Calculations on KAl$_2$NbO$_6$ (R3) with HSE06 hybrid DFT yield a calculated lowest direct band-gap energy E$_{dir}$ of 4.676 eV.

Calculations on ordered Hg$_{0.4}$Mg$_{0.6}$S$_{0.4}$Te$_{0.6}$ (R3m) with r2SCAN meta-GGA (remark: doubtful: the gap is so narrow that the bands may be crossed or inverted) yield a calculated lowest direct band-gap energy E$_{dir}$ of 0.072 eV.

Calculations on CsIF6 (R-3) (+2% biaxial strain in the (10-10) plane) with GW (G0W0 from HSE06) yield a calculated lowest direct band-gap energy E$_{dir}$ of 7.454 eV.

With r2SCAN meta-GGA, we obtain for ordered KSe$_{0.75}$S$_{0.25}$ (P3m1) a calculated lowest direct band-gap energy E$_{dir}$ of 1.398 eV.